the aqueous cleavage of the Si-O bond of SiF3-OSiH3 (a cluster model of SiO2) by water (helped by H2PO4⁻), 3 further explicit waters, etchant at 1 mol/L, associative path / ωB97M-V/C-PCM//B3LYP-D4 (remark: this method missed its lab check; the change with temperature is unreliable) / log10 of the pseudo-first-order Eyring rate constant per bond in s⁻¹ at 80 °C and 1 mol/L etchant 5.0 / log10 of the pseudo-first-order Eyring rate constant per bond in s⁻¹ at 160 °C and 1 mol/L etchant 5.9
β-Si$_3$N$_4$(0001) (6.0 NH$_2$/nm², 6.0 NH/nm²), C atom (bonded to 3 H and C; one of 8 alike) of intact adsorbed Ti(OiPr)4, coverage 0.67 per nm² / PBEsol ΔSCF on r2SCAN+rVV10 geometries (remark: its lab check passed, but had no case like this) / binding energy E$_b$ of the carbon 1s level with respect to the vacuum level of the surface without adsorbates (calibrated to one measured line) 289.04 eV
orthorhombic ZrPtSi [Pnma], r2SCAN structure, axes b < a < c / HSE06 + Boltzmann transport with a constant mean free path (remark: not checked against measurements; its Fermi surface is small, so slight doping could change this greatly) / orbital contribution to the transverse MR ratio (3-axis avg., B·λ = 100 T·nm) 4.6 % / orbital contribution to the transverse MR ratio (3-axis avg., B·λ = 1000 T·nm) 160 % / orbital contribution to the longitudinal magnetoresistance at Bλ = 100 T nm, averaged over x, y and z 1.1 % / orbital contribution to the longitudinal magnetoresistance at Bλ = 1000 T nm, averaged over x, y and z 16 %
reaction Ti(C$_2$H$_5$)Cl$_3$* + H* → TiCl$_3$* + C$_2$H$_6$* on Al-terminated γ-TiAl(110) / rev-vdW-DF2 (remark: this method missed its lab check; a much lower path may exist) / activation energy relative to the separately adsorbed reactants 1.33 eV
gas-phase ion-pair dissociation e⁻ + PbOCl₂ → PbCl₂⁺ + O⁻ + e⁻ / CCSD(T)//ωB97X-D3(BJ) (remark: not checked against measurements) / thermochemical threshold E$_{th}$(0 K) 9.64 eV
OH-covered a-InGaZnO$_4$ with 6.9 OH nm⁻², reaction O-H* + HfCl4 → O-HfCl3* + HCl (first ligand exchange), 1.16 nm² cell / r2SCAN+rVV10 (remark: a more strongly bound state lies off this path; one patch of a glass that a learned potential made) / ZPE correction to the activation barrier, relative to the adsorbed state -0.14 eV / ΔZPE_ads before reaction 0.04 eV
coincidence interface of B20 CoSi(001) with N-terminated TiN(111), matched at 6:15 surface cells, rotated by 0°, TiN strained by 1.5% and -2.4% / DFT (r2SCAN) (remark: this method missed its lab check; an idealized interface; the interface was relaxed in a higher electronic state; its electronic or magnetic state is unsure) / adhesion work 1.67 J/m^2 / W$_{sep}$ (each side retains its interfacial atoms) 1.67 J/m^2
hydroxylated anatase TiO$_2$(001) surface (4.7 terminal OH/nm²), surface O atom (bonded to Ti; accepting an H bond from N, accepting 2 H bonds from O; 0.3 Å below the adsorbate-free surface's top heavy atom) beside reacted SiMe3(NMe2) (turned into C5H16NSi (with H from the slab, with no bond to the surface)), coverage 0.78 per nm² / r2SCAN on r2SCAN+rVV10 geometries (remark: the real surface's full reconstruction is left out; other products may be lower) / Bader atomic charge q(O) in the electronic ground state -1.12 e / Bader atomic charge q(O) in the core-hole final state, hole charge counted -0.70 e
gas-phase dissociation ZnCl2(py)⁺ → ZnCl2⁺ + pyridine, py: pyridine / ωB97M-V//ωB97X-D3(BJ) (remark: not checked against measurements) / energy of dissociation at 0 K 3.27 eV
Ti_Ga with added H near the a-Al$_2$O$_3$/a-InGaZnO$_4$ interface, 2.2 Å into the amorphous InGaZnO4 from interface 1 / hybrid DFT (HSE06) (remark: one site in one model) / net spin polarization N↑ − N↓ in charge state +2 0.00 Bohr magnetons
SiN* + * → N* + Si* on Al/Ir-terminated IrAl(110), with * a surface site / harmonic transition-state theory on r2SCAN+rVV10//rev-vdW-DF2 (remark: the same calculation in rev-vdW-DF2 missed its lab check on barriers) / log10 of the rate constant of the forward reaction in s⁻¹ at 200 °C 5.7 / log10 of the rate constant of the forward reaction in s⁻¹ at 300 °C 7.0 / log10 of the rate constant of the forward reaction in s⁻¹ at 400 °C 7.9 / log10 of the reverse rate constant in s⁻¹ at 300 °C, per site at unit coverages 7.5
first intermediate in the aqueous cleavage of the Ge-Ge bond of GeH(GeH3)2-GeH3 (a cluster model of germanium) by water, 3 further explicit waters, in pure water, direct path with no adduct; at this point: with the bond broken and a new group on the center / B3LYP-D4/C-PCM / Ge-Ge bond distance (bond to the leaving group) 4.232 angstrom / new Ge–O bond length 1.879 angstrom / angle subtended at the central atom by the added group and the leaving group 85 degrees